{"formula": "vacant O site with NH introduced, near the interface of amorphous HfO2 on amorphous InGaZn4O7", "case": "distance from interface 1 into the amorphous InGaZn4O7: 0.6 Å", "xc": "r²SCAN", "remark": "one site in one model; a metastable level in HSE06; the glass itself may hold the carrier; the same calculation in HSE06 missed its lab check", "defect level (+1/0) above EV of a-InGaZn4O7 [eV]": 0.03}
{"formula": "O vacancy with added S near the amorphous Al2O3/amorphous InGaZn4O7 interface", "case": "distance from interface 1 into the amorphous Al2O3: 0.1 Å", "xc": "r²SCAN", "remark": "one site in one model; the glass itself may hold the carrier; the defect moves or rebonds away from this site; includes a wider rearrangement of the stack; its depth differs with its charge; the same calculation in HSE06 missed its lab check", "defect level (+2/0) above EV of a-InGaZn4O7 [eV]": 0.63}